Simulation summary

At the r²SCAN+rVV10 level, Mo_2 on TiN(111) whose next N layer is fully replaced by F (remark: an idealized termination; this method missed its lab check; reactions weren't searched for, so a lower one may exist) shows an energy of the surface-bond-breaking configuration relative to the lowest-energy intact configuration of -1.62 eV.